{"formula": "SrRuHgH₆", "sg": "R3m, #160", "xc": "GGA-PBEsol", "elastic constant C13 [GPa]": 21.83, "elastic constant C33 [GPa]": 45.41, "elastic constant C44 [GPa]": 10.43, "Poisson's ratio (Hill average)": 0.292, "longitudinal speed of sound in a polycrystal [km/s]": 3.227, "transverse speed of sound in a polycrystal [km/s]": 1.747}
{"formula": "ordered Cs₀.₅Rb₀.₅LiTe", "sg": "P4mm, #99", "xc": "GGA-PBEsol", "elastic constant C13 [GPa]": 12.01, "elastic constant C33 [GPa]": 26.16, "elastic constant C44 [GPa]": 7.12, "Poisson's ratio (Hill average)": 0.264, "longitudinal speed of sound in a polycrystal [km/s]": 2.767, "transverse speed of sound in a polycrystal [km/s]": 1.566}
{"formula": "CuInSiSe₄", "sg": "I4̄, #82", "xc": "GGA-PBEsol", "elastic constant C13 [GPa]": 33.30, "elastic constant C33 [GPa]": 53.51, "elastic constant C44 [GPa]": 30.21, "Poisson's ratio (Hill average)": 0.280, "longitudinal speed of sound in a polycrystal [km/s]": 3.562, "transverse speed of sound in a polycrystal [km/s]": 1.970}
{"formula": "BaRhO₆I", "sg": "P312, #149", "xc": "GGA-PBEsol", "elastic constant C13 [GPa]": 56.35, "elastic constant C33 [GPa]": 118.2, "elastic constant C44 [GPa]": 35.74, "Poisson's ratio (Hill average)": 0.325, "longitudinal speed of sound in a polycrystal [km/s]": 5.173, "transverse speed of sound in a polycrystal [km/s]": 2.635}